| formula | symmetry | system | measured | method | remark | result |
|---|---|---|---|---|---|---|
| NaAs3O4I2 | Amm2 | P = 4 GPa | - | TASK | - | mean electron effective mass 0.36 electron masses |
| Ag5Y2Si2 | P4/mmm | in the Y2Pd5Si2 lattice | - | SevenNet-l3i5 (machine-learned potential) | - | shear modulus (Hill average) 40.15 GPa; Young's modulus (Hill average) 109.2 GPa; elastic constant C11 169.0 GPa; elastic constant C12 107.3 GPa; elastic constant C13 111.2 GPa; elastic constant C33 176.2 GPa |
| CSe2 | P42/mnm | - | - | rVV10 | - | volume 29.5 Å³ per atom |
| C7H6ClNO4S | P-1 | - | - | HSE12 | - | calculated band gap 4.04 eV |
| PbBi2S4 | Cmcm | - | - | DFT (PBEsol) | doubtful | extinction coefficient at 589 nm 1.850 |
| AlGa4In3As8 | Pm | - | - | B1WC | - | onset of strong absorption (10 per μm) 2.486 eV; reflectance at 589 nm 32.61 %; refractive index at 589 nm 3.640; extinction coefficient at 589 nm 0.277; refractive index at 193 nm 1.545; extinction coefficient at 193 nm 2.828 |
| PbFe2Si | P4/mmm | - | - | MS-B86bl | - | volume 15.5 Å³ per atom |
| V7Ag | Im-3m | - | - | r2SCAN meta-GGA | - | density of states within about 0.2 eV of the Fermi level 1.272 states/eV per atom; shear modulus (Hill average) 49.23 GPa; Young's modulus (Hill average) 135.8 GPa; elastic constant C11 263.6 GPa; elastic constant C12 150.6 GPa; elastic constant C44 44.90 GPa |
| ScBN2 | P2_1/m | - | - | r²SCAN+D3(BJ) | - | mean distance from the Sc site to its 7 nearest neighbours 2.386 Å |
| epsilon carbide (Fe3C) | - | - | Fe3C (cementite, Pnma): magnetic anisotropy constant = 0.334 MJ/m³ (single crystal, 5 K, magnetocrystalline anisotropy energy, easy axis c, hard axis a) | DFT (PBEsol) | - | density of states within about 0.2 eV of the Fermi level 0.831 states/eV per atom; spin polarisation near the Fermi level -28.54 %; largest spin moment on one atom 1.856 μB; magnetocrystalline anisotropy (positive for an easy axis) 0.036 meV/atom; magnetocrystalline anisotropy per volume (positive for an easy axis) 0.598 MJ/m³; orbital moment of the most magnetic element 0.044 μB |
| GaAlAg5Ca | Cmcm | - | - | r2SCAN meta-GGA | - | volume 18.4 Å³ per atom |
| Mn3Na2Cl8 | R-3m | parallel spin configuration | - | optPBE-vdW | - | largest spin moment on one atom 4.456 μB |